{"formula": "PtSSe", "sg": "P3m1, trigonal", "case": "neutral v_{S} (site 4 of 4), 36-atom simulation cell, with respect to the elemental phases", "xc": "PBE+D3(BJ)", "formation enthalpy [eV]": 2.1}